Calculated properties

With SG4, we obtain for Pb₂CuInO₃S (P4/nmm, no. 129) an energy at which optical absorption first reaches 10 per micrometre of 1.683 eV, a reflectivity R(λ = 589 nm) of 32.27 %, a n at 589 nm of 3.330, an extinction coefficient k at 589 nm of 0.957, a n at 193 nm of 1.819 and an extinction coefficient k at 193 nm of 2.025.